Calculated properties

r2SCAN predicts that the (110) surface of Hf5ZrCo4 in P4/mmm (8.9 Å film) (remark: doubtful) has a spin polarisation near the Fermi level of 2.67 %.